Simulation summary

[GGA-PBEsol] HfTa2Mo3C6 (Pm, no. 6), +1.8% shear deformation between [001] and [010]: theoretical band gap = 0.0 eV